DFT results

## α-quartz SiO2 in P3221, Ga on Si's site next to interstitial Cu, charge +1, spin 1/2, about C1 symmetry, nucleus: O with 1 Si at 1.64 Å, 1 Cu at 1.85 Å and 1 Ga at 1.91 Å, 1.85 Å from the atom with the most spin
r2SCAN on HSE06 geometries results
remark: in a test radical the isotropic part was over 25% off the all-electron value
¹⁷O isotropic hyperfine coupling constant: -34.8 MHz
¹⁷O dipolar hyperfine coupling T (A∥ = a_iso + 2T): -17.2 MHz

## ferroelectric orthorhombic hafnium dioxide, Ti(Hf)-Zr(Hf) pair, charge -2, spin 1, about C1 symmetry, nucleus: O with 3 Hf at 2.11 to 2.17 Å and 1 Ti at 2.19 Å, 2.19 Å from the atom with the most spin
DD-PBE0 on HSE06 geometries results
remark: the electron may be partly the host's own
¹⁷O isotropic hyperfine coupling constant: 2.09 MHz
¹⁷O dipolar hyperfine coupling T (A∥ = a_iso + 2T): 0.51 MHz
¹⁷O nuclear quadrupole coupling e²Qq/h: -1.38 MHz
net spin within the atom's Voronoi cell: 0.032 electrons

## magnesium monoxide (MgO) in Fm3̄m, cubic, Pt(Mg), charge +1, spin 1/2, about D4h symmetry, nucleus: O with 1 Pt at 2.06 Å and 5 Mg at 2.13 to 2.18 Å, 2.06 Å from the atom with the most spin, mean of 4 alike
hybrid DFT (HSE06) results
¹⁷O isotropic hyperfine coupling constant: -8.68 MHz
¹⁷O dipolar hyperfine coupling T (A∥ = a_iso + 2T): -2.76 MHz
¹⁷O nuclear quadrupole coupling e²Qq/h: -6.28 MHz
asymmetry parameter of the electric-field-gradient (EFG) tensor: 0.01
net spin within the atom's Voronoi cell: 0.011 electrons
s-orbital spin population in the atom's PAW sphere: 0.001 electrons

## beta-gallia in C2/m, monoclinic, Fe(Ga)-N(O) pair, charge +1, spin 5/2, on the Ga site with 6 O at a mean 2.00 Å and the O site with 3 Ga at a mean 1.87 Å, about Cs symmetry, nucleus: O with 3 Ga at 1.82 to 2.06 Å and 1 Fe at 2.13 Å, 2.13 Å from the atom with the most spin, mean of 2 alike
PBEsol on HSE06 geometries results
¹⁷O isotropic hyperfine coupling constant: -9.97 MHz
¹⁷O dipolar hyperfine coupling T (A∥ = a_iso + 2T): -2.74 MHz
¹⁷O nuclear quadrupole coupling e²Qq/h: -2.82 MHz
net spin within the atom's Voronoi cell: 0.084 electrons

## wurtzite zinc monoxide, Nᵢ, charge 0, spin 1/2, about Cs symmetry, nucleus: O with 4 Zn at 1.96 to 1.97 Å, 3.21 Å from the atom with the most spin, mean of 2 alike
r2SCAN on HSE06 geometries results
remark: in a test radical the isotropic part was over 25% off the all-electron value
¹⁷O isotropic hyperfine coupling constant: -2.38 MHz
¹⁷O dipolar hyperfine coupling T (A∥ = a_iso + 2T): -1.04 MHz

## hafnium zirconate (HfZrO₄) in Pc, monoclinic, C(O)-Y(Hf) pair, polar orthorhombic phase, Hf and Zr in alternate (001) planes, charge 0, spin 1/2, on the O site with 2 Hf and 2 Zr at a mean 2.19 Å, about C1 symmetry, nucleus: O with 1 C at 1.43 Å, 2 Zr at 2.17 to 2.22 Å and 2 Hf at 2.58 to 2.73 Å, 1.43 Å from the atom with the most spin
hybrid DFT (HSE06) results
remark: this charge is never the stable one
¹⁷O isotropic hyperfine coupling constant: -11.7 MHz
¹⁷O dipolar hyperfine coupling T (A∥ = a_iso + 2T): -18.6 MHz
¹⁷O nuclear quadrupole coupling e²Qq/h: -7.61 MHz
asymmetry parameter of the electric-field-gradient (EFG) tensor: 0.13
net spin within the atom's Voronoi cell: 0.106 electrons
s-orbital spin population in the atom's PAW sphere: 0.002 electrons

## θ-aluminium oxide in C2/m, monoclinic, V(Al)-Hᵢ pair, charge 0, spin 1, on the Al site with 4 O at a mean 1.77 Å, about C1 symmetry, nucleus: O with 3 Al at 1.80 to 1.94 Å, 3.05 Å from the atom with the most spin
PBEsol on HSE06 geometries results
¹⁷O isotropic hyperfine coupling constant: -13.9 MHz
¹⁷O dipolar hyperfine coupling T (A∥ = a_iso + 2T): -34.4 MHz
¹⁷O nuclear quadrupole coupling e²Qq/h: -5.28 MHz
net spin within the atom's Voronoi cell: 0.434 electrons

## hafnon (hafnium(IV) silicate), Y(Hf), charge 0, spin 1/2, about C1 symmetry, nucleus: O with 1 Si at 1.66 Å and 2 Hf at 2.11 to 2.82 Å, with the most spin
DD-PBE0 on HSE06 geometries results
remark: the defect's images may have set the spin's place
¹⁷O isotropic hyperfine coupling constant: -55.8 MHz
¹⁷O dipolar hyperfine coupling T (A∥ = a_iso + 2T): -92.8 MHz
¹⁷O nuclear quadrupole coupling e²Qq/h: -9.81 MHz
net spin within the atom's Voronoi cell: 0.573 electrons

## zinc-blende GaAs in F-43m, O on As's site next to Si on Ga's site, charge -1, spin 1/2, about Cs symmetry, nucleus: O with 1 Si at 1.60 Å and 1 Ga at 1.95 Å, part of the defect, 2.95 Å from the atom with the most spin
DD-PBE0 on HSE06 geometries results
remark: this charge is never the stable one; rough, as it's sensitive to the k-mesh
¹⁷O isotropic hyperfine coupling constant: -2.16 MHz
¹⁷O dipolar hyperfine coupling T (A∥ = a_iso + 2T): -2.17 MHz

## cubic yttrium(III) oxide, Cl(O), charge 0, spin 1/2, about C1 symmetry, nucleus: O with 4 Y at 2.22 to 2.30 Å, 4.24 Å from the atom with the most spin
PBEsol on HSE06 geometries results
¹⁷O isotropic hyperfine coupling constant: -10.2 MHz
¹⁷O dipolar hyperfine coupling T (A∥ = a_iso + 2T): -1.74 MHz
¹⁷O nuclear quadrupole coupling e²Qq/h: -0.62 MHz
net spin within the atom's Voronoi cell: 0.039 electrons

## rutile SnO2 in P42/mnm, Mn on Sn's site, charge +1, spin 2, about C2v symmetry, nucleus: O with 1 Mn at 2.05 Å and 2 Sn at 2.25 Å, 2.05 Å from the atom with the most spin
r2SCAN on HSE06 geometries results
remark: in a test radical the isotropic part was over 25% off the all-electron value
¹⁷O isotropic hyperfine coupling constant: -17.8 MHz
¹⁷O dipolar hyperfine coupling T (A∥ = a_iso + 2T): -22.8 MHz

## m-zirconium oxide, Ca(Zr)-Cl(O) pair, charge 0, spin 1/2, on the O site with 3 Zr at a mean 2.09 Å, about C1 symmetry, nucleus: O with 2 Zr at 2.13 to 2.22 Å, 1 Ca at 2.31 Å, 1 Cl at 2.43 Å and 1 O at 2.44 Å, with the most spin
r2SCAN on HSE06 geometries results
remark: this charge is never the stable one; in a test radical the isotropic part was over 25% off the all-electron value
¹⁷O isotropic hyperfine coupling constant: -86.0 MHz
¹⁷O dipolar hyperfine coupling T (A∥ = a_iso + 2T): -109 MHz

## rutile (titanium(IV) oxide), Tc(Ti), charge +2, spin 1/2, about C2 symmetry, nucleus: O with 1 Tc at 1.74 Å and 2 Ti at 2.20 Å, 1.74 Å from the atom with the most spin
PBEsol on HSE06 geometries results
¹⁷O isotropic hyperfine coupling constant: 1.95 MHz
¹⁷O dipolar hyperfine coupling T (A∥ = a_iso + 2T): 1.52 MHz
¹⁷O nuclear quadrupole coupling e²Qq/h: -0.56 MHz
net spin within the atom's Voronoi cell: -0.018 electrons

## sinoite (disilicon dinitride oxide), Mn(Si), charge -1, spin 2, about C1 symmetry, nucleus: O with 1 Si at 1.60 Å and 1 Mn at 1.81 Å, 1.81 Å from the atom with the most spin
hybrid DFT (HSE06) results
¹⁷O isotropic hyperfine coupling constant: -1.82 MHz
¹⁷O dipolar hyperfine coupling T (A∥ = a_iso + 2T): 2.60 MHz
¹⁷O nuclear quadrupole coupling e²Qq/h: -3.51 MHz
asymmetry parameter of the electric-field-gradient (EFG) tensor: 0.32
net spin within the atom's Voronoi cell: 0.077 electrons
s-orbital spin population in the atom's PAW sphere: 0.001 electrons